Calculated properties

We ran DFT-PBEsol on the (10$\bar{1}$0) surface plane of Co$_3$AuSn$_2$ [P$\bar{3}$m1] (d$_{slab}$ = 14.9 Å) and found that its density of states N(E) averaged over approximately E$_F$ ± 0.2 eV is 0.923 states/eV per atom, its spin polarization around the Fermi energy is -31.48 % and its highest spin moment of any atom is 1.384 Bohr magnetons.
When La$_4$Ga$_2$Al [R$\bar{3}$m] is calculated with DFT-HSE06, the density of states N(E) averaged over approximately E$_F$ ± 0.2 eV is 0.854 states/eV per atom.
When a 2D sheet of BiTeSe$_4$ [P$\bar{1}$] (1L) is calculated with rVV10, the density of states N(E) averaged over approximately E$_F$ ± 0.2 eV is 0.633 states/eV per atom.
When the (110) surface plane of RhPt [I4$_1$/amd] (d$_{slab}$ = 6.8 Å) is calculated with DFT-HSE06, the density of states N(E) averaged over approximately E$_F$ ± 0.2 eV is 0.844 states/eV per atom.
We ran DFT-HSE06 on the (100) surface plane of Sr$_2$Pd$_2$Ag [P4/mbm] (d$_{slab}$ = 18.5 Å) and found that its density of states N(E) averaged over approximately E$_F$ ± 0.2 eV is 0.368 states/eV per atom.
When a (001) film of CeSbTe (about 9 Å thick) is calculated with DFT-PBEsol, the density of states N(E) averaged over approximately E$_F$ ± 0.2 eV is 3.239 states/eV per atom, the spin polarization around the Fermi energy is 88.93 % and the highest spin moment of any atom is 0.646 Bohr magnetons.
We ran HISS on the (100) surface plane of PtAu$_3$In$_2$ [C2/m] (d$_{slab}$ = 19.0 Å) and found that its density of states N(E) averaged over approximately E$_F$ ± 0.2 eV is 0.247 states/eV per atom.
We ran DFT (LDA) on a sheet of MnPdTe2 [R3m] (2 layers) and found that its density of states N(E) averaged over approximately E$_F$ ± 0.2 eV is 0.477 states/eV per atom, its spin polarization around the Fermi energy is 32.38 % and its highest spin moment of any atom is 3.623 Bohr magnetons.